Calculated properties

α-Ga$_2$O$_3$ in R$\bar{3}$c, titanium in an interstitial position (Ti$_{\mathrm{i}}$), growth conditions chosen to minimise the dopant's formation energy, Ti chemical potential -3.44 eV referenced to the element; r2SCAN with HSE06 band edges + a hydrogenic model with r2SCAN's band mass (remark: a lower state may be missing; not converged with the cell's size; not checked against measurements); E$_{form}$ at the VBM (q = +1): 2.36 eV
monoclinic ZrO$_2$ in P2$_1$/c, manganese substitutional on zirconium (Mn$_{\mathrm{Zr}}$), best-case growth conditions for incorporation, μ_Mn = -2.88 eV and μ_Zr = -7.92 eV with the elemental standard states as zero; r2SCAN with HSE06 band edges (remark: the defect may not keep this charge in a larger cell; not checked against measurements); E$_{form}$ at the VBM (q = +3): 0.54 eV
ordered Ge$_{0.25}$Si$_{0.75}$ in P$\bar{4}$m2, platinum substitutional on silicon (Pt$_{\mathrm{Si}}$), ordered alloy, 1c site with 4 Si nearest neighbors at an average distance of 2.36 Å, under the growth conditions most favorable for the defect, Δμ_Pt = -1.38 eV and Δμ_Si = 0 eV relative to the elemental phases; r2SCAN with HSE06 band edges (remark: not checked against measurements); E$_{form}$ at the VBM (q = +2): 1.29 eV; E$_{form}$ at the VBM (q = +1): 1.32 eV; E$_{form}$ at the VBM (q = 0): 1.66 eV; E$_{form}$ at the VBM (q = -1): 2.37 eV; E$_{form}$ at the VBM (q = -2): 3.65 eV; formation energy for E$_F$ in the middle of the band gap: 1.66 eV
3C-SiC in F-43m, Br on C's site, in the growth that favours it most, with chemical potentials relative to the elements of -1.15 eV for Br and -0.59 eV for C; r2SCAN with HSE06 band edges (remark: not converged with the cell's size; not checked against measurements); E$_{form}$ at the VBM (q = +2): 3.55 eV; E$_{form}$ at the VBM (q = +1): 5.33 eV